Simulation summary

We ran DFT-r2SCAN on Ti3In [Pm-3n] and found that its states at the Fermi level is 1.12 per eV per atom.
We ran DFT-r2SCAN on Ca7Ge2NbN9 [P21/m] and found that its electrons per atom (filled shells, Ge 4s) is 1.0, its band centre from the valence band top (filled shells, Ge 4s) is -10.33 eV, its electrons per atom (filled shells, Ge 4p) is 1.2, its band centre from the valence band top (filled shells, Ge 4p) is -3.60 eV, its electrons per atom (filled shells, Nb 4d) is 3.1 and its band centre from the valence band top (filled shells, Nb 4d) is -2.57 eV.
When Ag2BaRbTe4 [I4mm, no. 107] is calculated with r2SCAN+rVV10, the reflectance (450 nm) is 19 %, the reflectance (550 nm) is 12 %, the reflectance (633 nm) is 47 % and the reflectance (650 nm) is 53 %.
We ran r2SCAN+rVV10 on C12H14Cl4N4O2Pt [P-1, no. 2] and found that its mean Bader basin volume (Pt) is 19.7 Å³, its mean Bader basin volume (C) is 9.0 Å³, its mean Bader basin volume (O) is 17.8 Å³, its mean Bader basin volume (N) is 14.5 Å³, its mean Bader basin volume (H) is 4.3 Å³ and its mean Bader basin volume (Cl) is 29.2 Å³.